DFT results

At the PBEsol level, orthorhombic SiSn (space group Pmma, orthorhombic) (-2.4% biaxial strain in the (001) plane, other dimensions held) shows a strain energy of 15.15 meV/atom and a direction-averaged in-plane stress σip (positive for tension) of -3.824 GPa.